Computed values

Task: estimate the r²SCAN result for CsHSeO4 in P2_1/c.
Answer: elastic modulus c44 9.9 GPa, elastic modulus c55 7.9 GPa, elastic modulus c66 6.3 GPa, elastic modulus c15 1.6 GPa, elastic modulus c25 -0.8 GPa and elastic modulus c35 -2.2 GPa

Q: What does r²SCAN give for MnPd5S in P4/mmm?
A: The elastic modulus c11 is 213 GPa, the elastic modulus c12 is 141 GPa, the elastic modulus c13 is 119 GPa, the elastic modulus c33 is 226 GPa, the elastic modulus c44 is 43.8 GPa and the elastic modulus c66 is 79.0 GPa.

Q: What does r²SCAN+rVV10 give for Y6BiP4 in Cmcm?
A: The elastic modulus c44 is 41.3 GPa, the elastic modulus c55 is 49.1 GPa and the elastic modulus c66 is 68.7 GPa.

Q: What does r²SCAN+rVV10 give for C8H13NO2 in P21?
A: The elastic modulus c11 is 24.3 GPa, the elastic modulus c12 is 5.0 GPa, the elastic modulus c13 is 8.4 GPa, the elastic modulus c22 is 25.0 GPa, the elastic modulus c23 is 6.7 GPa and the elastic modulus c33 is 13.6 GPa.

Task: estimate the r²SCAN result for LaZnTl in P6_3/mmc.
Answer: elastic modulus c11 131 GPa, elastic modulus c12 34.8 GPa, elastic modulus c13 38.7 GPa, elastic modulus c33 69.5 GPa and elastic modulus c44 46.7 GPa

Task: estimate the r²SCAN+U result for BaLaCoNbO6 in P1.
Answer: elastic modulus c45 -0.8 GPa, elastic modulus c46 2.6 GPa and elastic modulus c56 -0.4 GPa

Q: What does r²SCAN+rVV10 give for AlSe2 in C2/m (remark: elastically unstable)?
A: The elastic modulus c11 is 89.1 GPa, the elastic modulus c12 is 6.3 GPa, the elastic modulus c13 is 10.6 GPa, the elastic modulus c22 is 161 GPa, the elastic modulus c23 is 3.4 GPa and the elastic modulus c33 is 29.0 GPa.

Q: What does r²SCAN give for CaLa2In2 in P4/mbm?
A: The elastic modulus c11 is 71.2 GPa, the elastic modulus c12 is 24.6 GPa, the elastic modulus c13 is 38.5 GPa, the elastic modulus c33 is 49.6 GPa, the elastic modulus c44 is 31.9 GPa and the elastic modulus c66 is 34.8 GPa.

Task: estimate the r²SCAN result for TbPO4 in P21/c.
Answer: elastic modulus c11 268 GPa, elastic modulus c12 73.0 GPa, elastic modulus c13 95.3 GPa, elastic modulus c22 258 GPa, elastic modulus c23 93.9 GPa and elastic modulus c33 211 GPa

Task: estimate the r²SCAN+rVV10 result for CaSn5Se6 in C2/m.
Answer: elastic modulus c11 93.9 GPa, elastic modulus c12 27.4 GPa, elastic modulus c13 42.0 GPa, elastic modulus c22 93.0 GPa, elastic modulus c23 42.4 GPa and elastic modulus c33 78.8 GPa

Q: What does r²SCAN+rVV10 give for NiBSe3 in C2/m?
A: The elastic modulus c46 is -2.4 GPa.

Task: estimate the r²SCAN result for La2ZrS5 in Pnma.
Answer: elastic modulus c11 103 GPa, elastic modulus c12 71.6 GPa, elastic modulus c13 37.2 GPa, elastic modulus c22 161 GPa, elastic modulus c23 69.8 GPa and elastic modulus c33 127 GPa

Task: estimate the r²SCAN result for MnFeAl2 in I4/mmm.
Answer: elastic modulus c11 164 GPa, elastic modulus c12 119 GPa, elastic modulus c13 87.0 GPa, elastic modulus c33 162 GPa, elastic modulus c44 112 GPa and elastic modulus c66 140 GPa

Task: estimate the r²SCAN result for AlTaO4 in I41/a.
Answer: elastic modulus c11 517 GPa, elastic modulus c12 187 GPa, elastic modulus c13 153 GPa, elastic modulus c33 348 GPa, elastic modulus c44 65.7 GPa and elastic modulus c66 49.7 GPa

Q: What does r²SCAN give for Ba6Pt2Se in R3?
A: The elastic modulus c15 is 1.6 GPa.

Q: What does r²SCAN give for SrIr2Al10 in Cmcm?
A: The elastic modulus c44 is 82.0 GPa, the elastic modulus c55 is 85.0 GPa and the elastic modulus c66 is 77.2 GPa.